According to DFT-r2SCAN, Sc4IrZnGa2 (R-3m) has a Sc 3d electron count per atom (filled states) of 1.9, a DOS-weighted average of E − EF over occupied Sc 3d states of -2.21 eV, an Ir 5d electron count per atom (filled states) of 8.0, a DOS-weighted average of E − EF over occupied Ir 5d states of -3.10 eV, a Zn 3d electron count per atom (filled states) of 9.9 and a DOS-weighted average of E − EF over occupied Zn 3d states of -7.50 eV.
At the r2SCAN+rVV10 level, tetragonal RaSnF4 (P4/nmm) shows a Sn 5s electron count per atom (filled states) of 1.6, a mean energy of the filled tin 5s states measured from the valence band edge of -3.12 eV, a Sn 5p electron count per atom (filled states) of 1.0, a mean energy of the filled tin 5p states measured from the valence band edge of -3.23 eV, a F 2p electron count per atom (filled states) of 5.7 and a mean energy of the filled fluorine 2p states measured from the valence band edge of -3.45 eV.
At the DFT-r2SCAN level, tetragonal Ca2Ir4Ge3Sb (P-4m2) shows an Ir 5d electron count per atom (filled states) of 8.2, a DOS-weighted average of E − EF over occupied Ir 5d states of -3.05 eV, a Ge 4s electron count per atom (filled states) of 1.5, a DOS-weighted average of E − EF over occupied Ge 4s states of -9.51 eV, a Ge 4p electron count per atom (filled states) of 3.0 and a DOS-weighted average of E − EF over occupied Ge 4p states of -4.14 eV.
According to DFT-r2SCAN, Ca2Pd4GaAl3 (P-4m2) has an Al 3p electron count per atom (filled states) of 2.3 and a DOS-weighted average of E − EF over occupied Al 3p states of -2.85 eV.
At the DFT-r2SCAN level, tetragonal La2NiZn3Ga4 (P-4m2) shows a Zn 3d electron count per atom (filled states) of 9.9, a DOS-weighted average of E − EF over occupied Zn 3d states of -7.55 eV, a Ga 4s electron count per atom (filled states) of 1.3, a DOS-weighted average of E − EF over occupied Ga 4s states of -6.41 eV, a Ga 4p electron count per atom (filled states) of 2.6 and a DOS-weighted average of E − EF over occupied Ga 4p states of -2.62 eV.
According to r2SCAN+rVV10, monoclinic TlBa6Te2I3 (C2/m) has a Tl 6s electron count per atom (filled states) of 1.7, a DOS-weighted average of E − EF over occupied Tl 6s states of -5.82 eV, a Tl 6p electron count per atom (filled states) of 4.0, a DOS-weighted average of E − EF over occupied Tl 6p states of -0.18 eV, a Ba 5p electron count per atom (filled states) of 6.0 and a DOS-weighted average of E − EF over occupied Ba 5p states of -14.56 eV.
At the DFT-r2SCAN level, monoclinic K2Cd2O3 (P21/c) shows a K 3p electron count per atom (filled states) of 6.0, a mean energy of the filled potassium 3p states measured from the valence band edge of -12.79 eV, a Cd 4d electron count per atom (filled states) of 9.9, a mean energy of the filled cadmium 4d states measured from the valence band edge of -6.75 eV, an O 2p electron count per atom (filled states) of 5.3 and a mean energy of the filled oxygen 2p states measured from the valence band edge of -1.38 eV.
At the DFT-r2SCAN level, monoclinic InCrO4F (C2/m) shows an In 5s electron count per atom (filled states) of 0.4, a mean energy of the filled indium 5s states measured from the valence band edge of -5.40 eV, an In 5p electron count per atom (filled states) of 0.6, a mean energy of the filled indium 5p states measured from the valence band edge of -3.70 eV, a Cr 3d electron count per atom (filled states) of 3.8 and a mean energy of the filled chromium 3d states measured from the valence band edge of -3.55 eV.
According to DFT-r2SCAN, monoclinic Li4TiSnO6 (C2) has an O 2p electron count per atom (filled states) of 5.1 and a mean energy of the filled oxygen 2p states measured from the valence band edge of -1.73 eV.
At the DFT-r2SCAN level, Ca2Pt2Ge3 (Cmcm) shows a Pt 5d electron count per atom (filled states) of 9.1, a DOS-weighted average of E − EF over occupied Pt 5d states of -3.46 eV, a Ge 4s electron count per atom (filled states) of 1.5, a DOS-weighted average of E − EF over occupied Ge 4s states of -9.05 eV, a Ge 4p electron count per atom (filled states) of 3.2 and a DOS-weighted average of E − EF over occupied Ge 4p states of -3.33 eV.
At the r2SCAN+U level, Li2PbNpCl8 (P-1) shows a Pb 6s electron count per atom (filled states) of 2.0, a mean energy of the filled lead 6s states measured from the valence band edge of -5.94 eV, a Pb 6p electron count per atom (filled states) of 1.2, a Np 6d electron count per atom (filled states) of 2.1, a Np 5f electron count per atom (filled states) of 3.8 and a mean energy of the filled neptunium 5f states measured from the valence band edge of -1.21 eV.
According to DFT-r2SCAN, monoclinic YbSiF7 (P21) has an Yb 5d electron count per atom (filled states) of 0.9, a mean energy of the filled ytterbium 5d states measured from the valence band edge of -3.83 eV, an Yb 4f electron count per atom (filled states) of 13, a mean energy of the filled ytterbium 4f states measured from the valence band edge of -1.06 eV, a Si 3p electron count per atom (filled states) of 0.6 and a mean energy of the filled silicon 3p states measured from the valence band edge of -5.68 eV.
According to DFT-r2SCAN, MgSn (C2/m) has a Sn 5s electron count per atom (filled states) of 1.7, a DOS-weighted average of E − EF over occupied Sn 5s states of -7.14 eV, a Sn 5p electron count per atom (filled states) of 3.4 and a DOS-weighted average of E − EF over occupied Sn 5p states of -2.77 eV.
At the DFT-r2SCAN level, cubic RhPdZn2 (Fm-3m) shows a Rh 4d electron count per atom (filled states) of 8.8, a DOS-weighted average of E − EF over occupied Rh 4d states of -1.88 eV, a Pd 4d electron count per atom (filled states) of 9.5, a DOS-weighted average of E − EF over occupied Pd 4d states of -3.07 eV, a Zn 3d electron count per atom (filled states) of 10 and a DOS-weighted average of E − EF over occupied Zn 3d states of -6.97 eV.
According to DFT-r2SCAN, tetragonal La5Ga3 (I4/mcm) has a La 5d electron count per atom (filled states) of 2.1, a DOS-weighted average of E − EF over occupied La 5d states of -1.39 eV, a La 4f electron count per atom (filled states) of 0.1, a DOS-weighted average of E − EF over occupied La 4f states of -0.86 eV, a Ga 4s electron count per atom (filled states) of 1.2 and a DOS-weighted average of E − EF over occupied Ga 4s states of -5.72 eV.
At the DFT-r2SCAN level, Co3Ga2Ge2 (Immm) shows a Co 3d electron count per atom (filled states) of 8.0, a DOS-weighted average of E − EF over occupied Co 3d states of -1.98 eV, a Ga 4s electron count per atom (filled states) of 1.1, a DOS-weighted average of E − EF over occupied Ga 4s states of -7.57 eV, a Ga 4p electron count per atom (filled states) of 2.2 and a DOS-weighted average of E − EF over occupied Ga 4p states of -4.73 eV.
At the r2SCAN+rVV10 level, monoclinic La2I5Cl (Pm) shows a La 5d electron count per atom (filled states) of 1.7, a La 4f electron count per atom (filled states) of 0.2, a mean energy of the filled lanthanum 4f states measured from the valence band edge of -1.41 eV, an I 5p electron count per atom (filled states) of 5.3, a mean energy of the filled iodine 5p states measured from the valence band edge of -1.66 eV and a Cl 3p electron count per atom (filled states) of 5.4.
According to DFT-r2SCAN, SrAl2Sn2 (I4/mmm) has an Al 3p electron count per atom (filled states) of 2.0, a DOS-weighted average of E − EF over occupied Al 3p states of -4.49 eV, a Sn 5s electron count per atom (filled states) of 1.5, a DOS-weighted average of E − EF over occupied Sn 5s states of -7.30 eV, a Sn 5p electron count per atom (filled states) of 3.2 and a DOS-weighted average of E − EF over occupied Sn 5p states of -2.90 eV.
At the r2SCAN+rVV10 level, Ba2SiTe2Se2 (P21/m) shows a Ba 5p electron count per atom (filled states) of 6.0, a mean energy of the filled barium 5p states measured from the valence band edge of -12.88 eV, a Si 3p electron count per atom (filled states) of 2.4, a Te 5s electron count per atom (filled states) of 1.8, a mean energy of the filled tellurium 5s states measured from the valence band edge of -10.27 eV and a Te 5p electron count per atom (filled states) of 4.9.
At the DFT-r2SCAN level, hexagonal ZrAu2Zn3 (P6/mmm) shows a Zr 4d electron count per atom (filled states) of 3.4, a DOS-weighted average of E − EF over occupied Zr 4d states of -2.30 eV, an Au 5d electron count per atom (filled states) of 9.6, a DOS-weighted average of E − EF over occupied Au 5d states of -5.72 eV, a Zn 3d electron count per atom (filled states) of 10 and a DOS-weighted average of E − EF over occupied Zn 3d states of -7.89 eV.
At the DFT-r2SCAN level, YbCmS3 (Cmcm) shows a S 3p electron count per atom (filled states) of 4.6 and a DOS-weighted average of E − EF over occupied S 3p states of -2.06 eV.
According to DFT-r2SCAN, tetragonal La10Au3As8O10 (I4/m) has an As 4s electron count per atom (filled states) of 1.7, a DOS-weighted average of E − EF over occupied As 4s states of -10.82 eV, an As 4p electron count per atom (filled states) of 3.6, a DOS-weighted average of E − EF over occupied As 4p states of -2.84 eV, an O 2p electron count per atom (filled states) of 4.7 and a DOS-weighted average of E − EF over occupied O 2p states of -4.32 eV.
According to DFT-r2SCAN, tetragonal Ba3Ti2S7 (I4/mmm) has a Ba 5p electron count per atom (filled states) of 6.0, a mean energy of the filled barium 5p states measured from the valence band edge of -12.36 eV, a Ti 3d electron count per atom (filled states) of 2.6, a S 3p electron count per atom (filled states) of 5.0 and a mean energy of the filled sulfur 3p states measured from the valence band edge of -2.28 eV.
At the DFT-r2SCAN level, monoclinic KRaSiO3(OH) (P21) shows a K 3p electron count per atom (filled states) of 6.0, a mean energy of the filled potassium 3p states measured from the valence band edge of -12.12 eV, a H 1s electron count per atom (filled states) of 0.3, a mean energy of the filled hydrogen 1s states measured from the valence band edge of -6.78 eV, a Si 3p electron count per atom (filled states) of 0.9 and a mean energy of the filled silicon 3p states measured from the valence band edge of -3.27 eV.
According to r2SCAN+rVV10, tetragonal BiOAt (P4/nmm) has a Bi 6s electron count per atom (filled states) of 1.8, a mean energy of the filled bismuth 6s states measured from the valence band edge of -9.75 eV, a Bi 6p electron count per atom (filled states) of 1.6, a mean energy of the filled bismuth 6p states measured from the valence band edge of -4.21 eV, an O 2p electron count per atom (filled states) of 5.0 and a mean energy of the filled oxygen 2p states measured from the valence band edge of -3.87 eV.
According to DFT-r2SCAN, hexagonal SmNiIn (P-62m) has an In 5p electron count per atom (filled states) of 2.3 and a DOS-weighted average of E − EF over occupied In 5p states of -2.36 eV.
According to r2SCAN+rVV10, C18H34Ge4S2 (P-1) has a H 1s electron count per atom (filled states) of 0.6, a mean energy of the filled hydrogen 1s states measured from the valence band edge of -5.15 eV, a S 3p electron count per atom (filled states) of 3.9 and a mean energy of the filled sulfur 3p states measured from the valence band edge of -4.01 eV.
According to r2SCAN+U+rVV10, triclinic TlMoH2Cl8 (P-1) has a Tl 6s electron count per atom (filled states) of 2.0, a mean energy of the filled thallium 6s states measured from the valence band edge of -3.20 eV, a Tl 6p electron count per atom (filled states) of 0.7, a Mo 4d electron count per atom (filled states) of 4.4, a H 1s electron count per atom (filled states) of 0.4 and a mean energy of the filled hydrogen 1s states measured from the valence band edge of -5.53 eV.
At the DFT-r2SCAN level, monoclinic MgAu8Zn2 (C2/m) shows an Au 5d electron count per atom (filled states) of 9.8, a DOS-weighted average of E − EF over occupied Au 5d states of -4.70 eV, a Zn 3d electron count per atom (filled states) of 10 and a DOS-weighted average of E − EF over occupied Zn 3d states of -7.75 eV.
According to DFT-r2SCAN, tetragonal La2Au3Al4Sn (P-4m2) has an Al 3p electron count per atom (filled states) of 2.2, a DOS-weighted average of E − EF over occupied Al 3p states of -3.19 eV, a Sn 5s electron count per atom (filled states) of 1.2, a DOS-weighted average of E − EF over occupied Sn 5s states of -8.13 eV, a Sn 5p electron count per atom (filled states) of 2.8 and a DOS-weighted average of E − EF over occupied Sn 5p states of -3.71 eV.
According to DFT-r2SCAN, monoclinic Zr3InS (C2/m) has a S 3p electron count per atom (filled states) of 4.4 and a DOS-weighted average of E − EF over occupied S 3p states of -5.85 eV.
According to DFT-r2SCAN, HfRh4Zn2Al (P4/mmm) has an Al 3p electron count per atom (filled states) of 2.4 and a DOS-weighted average of E − EF over occupied Al 3p states of -3.76 eV.